We ran SevenNet-0 (machine-learned potential) on Cl substituting for O in RhO2 (space group P42/mnm) (1 in 16) and found that its energy of substitution is 1.62 eV. We ran PBE on a Bi-for-Te substitution in a sheet of Sb2Se2Te (1 in 7) and found that its energy of substitution is 1.24 eV. When an Al-for-Cd substitution in Cd4Se3S (space group No. 215) (1 in 16) is calculated with PW91 (remark: doubtful: it includes the strain energy of another functional's geometry), the energy of substitution is -0.05 eV. We ran PET-OMat-S (machine-learned potential) on Ga substituting for Si in SrSiO3 (space group Pm-3m) (1 in 8) and found that its energy of substitution is 2.11 eV. When an Au substitutional in fcc Ag (1 in 27) is calculated with r²SCAN+SOC (remark: doubtful: it includes the strain energy of another functional's geometry), the energy of substitution is -0.23 eV. When a P-for-O substitution in rutile TiO2 (1 in 16) is calculated with PBEsol, the energy of substitution is 6.99 eV. When a Si-for-P substitution in c-BP (1 in 27) is calculated with PBEsol (remark: doubtful: it includes the strain energy of another functional's geometry), the energy of substitution is 1.81 eV. When Si substituting for As in K2As2SnS6 (space group P-3) (1 in 6) is calculated with PET-OMat-S (machine-learned potential), the energy of substitution is -0.14 eV. When a Co-for-Ni substitution in NiIn2 (space group No. 140) (1 in 8) is calculated with PBEsol, the energy of substitution is 0.44 eV. We ran r²SCAN on an Al-for-Si substitution in Mg2SnSiO6 (space group No. 146) (1 in 4) and found that its energy of substitution is 1.76 eV. When an Al-for-Si substitution (site 4 of 5) in TaSi5C6 (space group No. 156) (1 in 20) is calculated with PBEsol, the energy of substitution is 0.90 eV. We ran PBEsol on a Co-for-Fe substitution (next to 4 Fe, 2 Ni, 2 Pd and 4 Pt) in Fe3PtPdNi (space group No. 38) (1 in 18) and found that its energy of substitution is 0.12 eV. We ran PBE on a C-for-N substitution (next to 3 Hf and 3 Zr) in HfZrTiN3 (space group No. 156) (1 in 12) and found that its energy of substitution is 1.40 eV. When an As-for-Ge substitution (site 6 of 6) in SiGe (space group No. 1) (1 in 24) is calculated with r²SCAN, the energy of substitution is 0.54 eV. We ran MACE-MPA-0 (machine-learned potential) on Pt substituting for Co (next to 12 Co) in FeCo3 (space group P4/mmm) (1 in 24) (remark: doubtful: it relaxed to a cell whose proportions differ from the given one's by over 8%) and found that its energy of substitution is -0.24 eV. We ran r²SCAN on a Nb-for-Zr substitution in Ba2ZrSnO6 (space group No. 123) (1 in 4) and found that its energy of substitution is 2.85 eV.